First-principles data

formula  space group  case  functional  remark  result
reaction Sc(Me-amd)3(g) + 3 SiH2I2(g) → ScSi(s) + 2 SiHI3(g) + 4 C2H2(g) + 4 HCN(g) + 19/2 H2(g) + N2(g)  -  Me-amd: N,N'-dimethylacetamidinate  optB88-vdW//rev-vdW-DF2  this method missed its lab check, putting depositions too far uphill  electronic reaction energy 20.32 eV; reaction free energy with each gas at 1 bar (200 °C) 7.16 eV; reaction free energy with each gas at 1 bar (300 °C) 4.91 eV; reaction free energy with each gas at 1 bar (400 °C) 2.64 eV
MoO2Br2 adsorbed on Si-terminated tetragonal MoSi2(112) precovered with 19.4 Mo per nm²  -  1.24 nm² cell  rev-vdW-DF2  this method missed its lab check on clean surfaces; the surface itself rearranges; an adsorbed state may be short-lived; it may split as it lands  adsorption energy (negative if bound) -7.64 eV
dissociation step *CoH(PF3)4 → *CoH(PF3)3 + *PF3 on the (0001) facet of Co  -  -  rev-vdW-DF2  this method puts whole depositions too far uphill  reaction energy (each species adsorbed separately) -2.22 eV
MoOCl3* dissociation to MoOCl2* + Cl* on CH3/Mo(110) with 7.1 CH3 species/nm²  -  1.12 nm² cell  harmonic transition-state theory on rev-vdW-DF2  this method missed its lab check on clean surfaces' barriers; the barrier may be too high, as the path starts above the reactants' lowest state; the saddle has no imaginary mode on a rigid slab; the layer rearranges into a higher form than its reference, and a lower one may exist; an earlier saddle may be higher; may be too fast, as any rise to the separated fragments isn't counted  log10 of the reaction probability per collision from the gas (300 °C, if the layer doesn't block it) 0.0
tantalum boride (TaB2)  #191  oxygen trapped by the tantalum vacancy, O next to 2 B, including the vacancy's formation, O taken from H2O with release of H2, removed Ta referred to the pure element  r2SCAN  not checked against measurements; the real crystal is probably full of vacancies, unlike this ideal one  solution energy (without zero-point energy) 3.12 eV; solution energy (with zero-point energy) 2.94 eV
a-In–Ga–Zn–O with cation ratio In:Ga:Zn = 2:1:3  -  O atom (bonded to 1 In, 1 Ga and 1 Zn; 3.24 Å from the defect) at an O vacancy (charge 0; the missing O was bonded to 1 Ga and 3 Zn; nearest metals Ga at 1.6 Å, Zn at 1.7 Å, Zn at 1.9 Å, Zn at 2.4 Å and Zn at 3.4 Å)  r2SCAN  not checked against measurements; a learned potential made the glass; with the core hole its sign may differ  initial-state O 1s binding-energy shift (relative to its element's mean in the defect-free film) 0.01 eV; initial-state O 1s binding-energy shift (relative to the same atom without the defect) -0.09 eV
gaseous SnH(OMe)2  -  name: hydridodimethoxotin  binary-encounter-Bethe (BEB) theory on G0W0 levels//ωB97X-D3(BJ)  not checked against measurements  total electron-impact ionization cross section at 10 eV 0.138 Å²; total electron-impact ionization cross section at 12 eV 0.745 Å²; total electron-impact ionization cross section at 15 eV 2.13 Å²; total electron-impact ionization cross section at 20 eV 5.23 Å²; total electron-impact ionization cross section at 30 eV 9.65 Å²; total electron-impact ionization cross section at 50 eV 13.3 Å²
otherwise adsorbate-free AlN(10-10) surface  -  reaction SiH4(g) + NH2* → NH(SiH3)* + H2(g) (exchange with a surface group; the two bonds swap partners) at a surface Al atom, a neighbouring N bears H, 1.23 nm² cell  rev-vdW-DF2//r2SCAN+rVV10  not checked against measurements; other bonds change too  reaction energy (from the separated reactants to the separated products) -0.82 eV; reaction energy (from the separated reactants to the adsorbed products, before desorption) -1.02 eV; desorption energy of the gaseous product 0.20 eV
4H-SiC  P63mc  Mg on Si's site next to Mg on Si's site, on the quasi-cubic site of Si and the quasi-cubic site of Si, net spin 2 μB at charge -2 and 1 μB at charge -3  DD-r2SCAN  the spin is unsure; the pair isn't bound at some charges  transition level above valence band (-2/-3) 1.58 eV; transition level below conduction band (-2/-3) 1.92 eV
amorphous SiO2 with 4.1 F per nm²  -  etch step (*O)SiF3 + CF3(g) → *OCF3 + SiF3(g) (CF3• breaking the last Si-O back bond, from the O side; once the site has reacted with 2 HF), at a site where one Si atom starts bonded to F at 1.56, F at 1.57, F at 1.57, O at 1.60 Å, 1.45 nm² cell  rev-vdW-DF2//r2SCAN+rVV10  not checked against measurements; one patch of a glass that a learned potential made; one site of one small amorphous model; the surface is metastable, as it has a lower form  adsorption energy before reaction (negative if bound) -0.18 eV; reaction energy (from the separated reactants to the separated products) 1.17 eV
atom of molybdenum in place of silicon at the coincidence boundary between Si-terminated (111) CoSi2 and N-terminated (0001) TaN of the WC structure type  -  one solute atom per 0.86 nm², matched at 7:12 surface cells, rotated by 10.9°, TaN strained by -2.2% and -2.2%  RPBE  not checked against measurements; an idealized interface, with no sites tried inside the TaN; a lower structure may exist; the clean interface may be only metastable  segregation energy from a substitutional site in bulk CoSi2 (negative if bound) (most stable site) -0.77 eV
Ta-doped α-Ga2O3 (R-3c) with 6.25% of the Ga sites substituted (2.6×10²¹ cm⁻³)  -  periodic array of neutral dopants, at the undoped r2SCAN lattice, no spin-orbit coupling  LAK on r2SCAN geometries  the same calculation in HSE06 missed its lab check; dopant states pin the Fermi level, so the carrier count is an estimate  calculated change in the band gap on doping (between the host-like band edges) 0.257 eV